Simulation summary

Compound & Space group & System & Functional & Remark & Result \\
\hline
tetragonal Nb2WTaSi4P4 & I4mm & - & PET-MAD-S 1.6 (machine-learned potential) & - & Hill shear modulus 92.53 GPa; Young's modulus (Voigt–Reuss–Hill average) 234.2 GPa; ω_max(Γ) of the simulation cell 518.6 cm^-1; enthalpy of mixing ΔH_mix from the P4mm end members TaNbSi2P2 and WNbSi2P2 -1.416 meV per atom; Poisson's ratio (Voigt–Reuss–Hill average) 0.266; longitudinal acoustic velocity (polycrystalline average) 6.298 km/s \\
tetragonal ZnPt2CaSi & P4/nmm & neutral zinc interstitial (Zn_i), 30-atom cell & SOGGA & - & density of states within about 0.4 eV of the Fermi energy 0.410 states/eV per atom \\
C3N & Cmmm & neutral C vacancy (site 1 of 2), 32-atom cell & HSE06+D3(BJ) & doubtful: the moment doesn't fit the electron count, so bands are partly filled on this k-mesh & calculated gap between the highest occupied and lowest unoccupied levels 0.000 eV; total magnetic moment per cell 1 μB; largest atomic spin magnetic moment 0.467 μB \\
tetragonal ZnHgS2 & I-42d & gallium on the zinc site (Ga_Zn), 1 in 8 & r2SCAN+rVV10 & - & ΔE_sub 0.95 eV \\